- AuSn5Sb4 in I4/mmm: PET-OMAD-S (machine-learned potential) volume 26.9 Å^3/atom
- Al4Mg2Sr3(010) surface in No. 12, 9.6 Å film: r2SCAN meta-GGA (remark: doubtful: it includes the strain energy of another functional's geometry) γ_surf 0.73 J m⁻²
- Sr3Li4Si2N6 in No. 12, Va_Sr^0 (16-fold site), 45-atom cell: HSEsol theoretical largest E_g near the Fermi energy 2.662 eV, theoretical electronic gap between occupied and empty levels 0.343 eV, total magnetic moment per cell 1.995 Bohr magnetons, largest atomic spin magnetic moment 0.249 Bohr magnetons
- KYTe4 in P4/nbm: r2SCAN meta-GGA conduction-band effective mass 0.50 m_0
- Pt2PuSi2(100) surface in No. 129, 8.4 Å film: MACE-MPA-0 (machine-learned potential) (remark: not the ground state) γ_surf 1.23 J m⁻²
- CdPb2S3 in No. 44: PET-MAD-S 1.6 (machine-learned potential) volume 25.5 Å^3/atom
- AlNb2C MAX phase, Ca_Nb, 1 in 16: HSE12+SOC N(E) within ~0.4 eV of E_F 0.260 states/eV per atom
- SnPd5 in No. 155, Sn_Pd^0 (next to 10 Pd and 2 Sn), 24-atom cell: GGA-PBEsol N(E) within ~0.4 eV of E_F 0.599 states/eV per atom
- Ta2MnFe in P4/mmm: DFT-LDA N(E) within ~0.2 eV of E_F 0.717 states/eV per atom, average electron speed at the Fermi level 3.433 10⁵ m/s, spin polarization around the Fermi energy 53.86 %, largest atomic spin magnetic moment 0.839 Bohr magnetons
- TaMo2TiSi4 in No. 25: optB88-vdW N(E) within ~0.4 eV of E_F 0.496 states/eV per atom
- Nb2MoAlC2 in P3m1, neutral Al vacancy (next to 6 Al and 6 Nb), 48-atom cell, from the pure elements: GGA-PBEsol (remark: doubtful) formation energy 2.80 eV
- CoRh3As4P4 in P1: GGA-PBEsol hole conductivity effective mass (directional harmonic mean) 0.233 m_0, median of the optical transition energies 2.706 eV, energy of mixing ΔE_mix (reference states: RhAsP and CoAsP, both in space group P21/c) 15.25 meV per atom